Computed values

Within r2SCAN+rVV10, Cs$_2$Se$_4$SrU (P2/m, monoclinic) is found to have an electric field gradient V$_{zz}$ at Sr of 2.83 ×10²¹ V/m², an asymmetry parameter of the electric field gradient at Sr of 0.70, a modulus of the strontium nuclear quadrupole coupling e²Qq/h of 20.8 MHz and a highest zero-field quadrupole resonance frequency of the Sr nuclei of 3.33 MHz.